DFT results

With RPBE//r2SCAN+rVV10, we obtain for the reaction O-ZnCl* + Sb(SiMe3)3 → O-Zn(Sb(SiMe3)2)* + SiMe3Cl (ligand swap with a co-reactant; following O-H* + ZnCl2 → O-ZnCl* + HCl; the grafted Zn is bonded to one O and one OH of the surface) on SiO2(101) surface (α-cristobalite) bearing 4.9 OH/nm² as single silanols (1.63 nm² surface cell) (remark: not checked against measurements; a lower path may exist) an activation energy from the adsorbed state of 1.24 eV, an apparent barrier referenced to separated reactants of 1.07 eV and an energy barrier of the reverse surface reaction, from adsorbed products of 1.13 eV.
Calculations on the reaction Si-H* + AlMe2Cl → Si-Me* + AlHMeCl (ligand's swap with surface hydrogen) on hydrogen-passivated Si(100)-2×1 surface with one H bonded to each dimer Si atom (1.18 nm² supercell) with r2SCAN+rVV10 (remark: not checked against measurements) yield an activation energy from the adsorbed state of 1.06 eV, an E(TS) − E(separated reactants) of 0.48 eV, a reverse energy barrier from the product state before desorption of 0.91 eV and an overall barrier height including desorption, max(Ej − Ei) over all states i and later states j of 1.06 eV.